First-principles data

We ran PBE0-D3(BJ)//ωB97X-D3(BJ) on the gas-phase dissociation HfI(NMe2)3 → Hf(NMe2)3 + I (remark: not checked against measurements) and found that its energy required to break the bond at T = 0 K is 4.26 eV.
When the gas-phase dissociation AlMe2(NH3) → AlMe2 + NH3 is calculated with ωB97M-V//ωB97X-D3(BJ) (remark: not checked against measurements), the energy required to break the bond at T = 0 K is 0.80 eV.
We ran B2GP-PLYP-D3(BJ)//ωB97X-D3(BJ) on the gas-phase dissociation MoO(OMe) → MoO + OCH3 (remark: not checked against measurements) and found that its energy required to break the bond at T = 0 K is 4.65 eV.
When the Co + NH2 dissociation channel of the isolated Co(NH2) molecule is calculated with PBE0-D3(BJ)//ωB97X-D3(BJ) (remark: not checked against measurements), the energy required to break the bond at T = 0 K is 2.71 eV.
We ran PBE0-D3(BJ)//ωB97X-D3(BJ) on the vapor-phase elimination of atomic S from PS2 to give PS (remark: not checked against measurements) and found that its energy required to break the bond at T = 0 K is 3.35 eV.
We ran CCSD(T)//ωB97X-D3(BJ) on the gas-phase dissociation PhCHO → C7H5O (SMILES O=[C]c1ccccc1) + H (parent molecule: benzaldehyde) (remark: not checked against measurements) and found that its energy required to break the bond at T = 0 K is 3.86 eV.
We ran r2SCAN-D4//ωB97X-D3(BJ) on the reaction ScCl3(AsH3)(g) → ScCl3(g) + AsH3(g) (remark: not checked against measurements) and found that its energy required to break the bond at T = 0 K is 0.78 eV.
When the Ga + SiH3O dissociation channel of the isolated Ga(OSiH3) molecule is calculated with CCSD(T)//ωB97X-D3(BJ) (remark: not checked against measurements), the energy required to break the bond at T = 0 K is 5.12 eV.
We ran ωB97M-V//ωB97X-D3(BJ) on the gas-phase dissociation InEtCl → InCl + C2H5 (remark: not checked against measurements) and found that its energy required to break the bond at T = 0 K is 0.45 eV.
When the gas-phase dissociation B(CF3)3 → B(CF3)2 + CF3 is calculated with PBE0-D3(BJ)//ωB97X-D3(BJ) (remark: not checked against measurements), the energy required to break the bond at T = 0 K is 4.11 eV.
When the vapor-phase elimination of atomic F from SiF(OSiH3) to give Si(OSiH3) is calculated with CCSD(T)//ωB97X-D3(BJ) (remark: not checked against measurements), the energy required to break the bond at T = 0 K is 6.56 eV.
When the gas-phase dissociation GaHEt → GaH + C2H5 is calculated with PBE0-D3(BJ)//ωB97X-D3(BJ) (remark: not checked against measurements), the energy required to break the bond at T = 0 K is 1.30 eV.
When the gas-phase dissociation Zr(SiH3)Cl3 → Zr(SiH3)Cl2 + Cl is calculated with ωB97M-V//ωB97X-D3(BJ) (remark: not checked against measurements), the energy required to break the bond at T = 0 K is 5.10 eV.
We ran PBE0-D3(BJ)//ωB97X-D3(BJ) on the gas-phase dissociation Al(acac)3 → Al(acac)2 + acac (acac: acetylacetonato) (remark: not checked against measurements) and found that its energy required to break the bond at T = 0 K is 4.30 eV.
We ran ωB97M-V//ωB97X-D3(BJ) on the gas-phase dissociation Sc(MeCp)2 → Sc(MeCp) + MeCp (remark: not checked against measurements) and found that its energy required to break the bond at T = 0 K is 4.49 eV.
We ran B2GP-PLYP-D3(BJ)//ωB97X-D3(BJ) on the gas-phase dissociation HfCp(NH2)3 → Hf(NH2)3 + Cp (remark: not checked against measurements) and found that its energy required to break the bond at T = 0 K is 4.50 eV.
When the vapor-phase elimination of atomic Cl from CrOCl2 to give CrOCl is calculated with CCSD(T)//ωB97X-D3(BJ) (remark: not checked against measurements; some of this molecule's thresholds have a large triples correction), the energy required to break the bond at T = 0 K is 3.74 eV.
When the gas-phase dissociation GeH3I → GeH3 + I is calculated with PBE0-D3(BJ)//ωB97X-D3(BJ) (remark: not checked against measurements), the energy required to break the bond at T = 0 K is 2.86 eV.
We ran r2SCAN-D4//ωB97X-D3(BJ) on the gas-phase dissociation TaCl4(NEtMe) → TaCl4 + NEtMe (remark: not checked against measurements) and found that its energy required to break the bond at T = 0 K is 3.15 eV.
When the gas-phase dissociation Zr(OMe)4(OH2) → Zr(OMe)4 + H2O is calculated with r2SCAN-D4//ωB97X-D3(BJ) (remark: not checked against measurements), the energy required to break the bond at T = 0 K is 0.42 eV.
We ran PBE0-D3(BJ)//ωB97X-D3(BJ) on the gas-phase dissociation SnCl(NMe2) → SnCl + NMe2 (remark: not checked against measurements) and found that its energy required to break the bond at T = 0 K is 2.67 eV.
We ran ωB97M-V//ωB97X-D3(BJ) on the gas-phase dissociation InMe(OMe) → In(OMe) + CH3 (remark: not checked against measurements) and found that its energy required to break the bond at T = 0 K is 0.66 eV.
When the gas-phase dissociation CoO2 → CoO + O is calculated with r2SCAN-D4//ωB97X-D3(BJ) (remark: not checked against measurements; a ground state's spin is unsure), the energy required to break the bond at T = 0 K is 3.87 eV.
When the gas-phase dissociation TeCl(NMe2) → Te(NMe2) + Cl is calculated with ωB97M-V//ωB97X-D3(BJ) (remark: not checked against measurements), the energy required to break the bond at T = 0 K is 2.75 eV.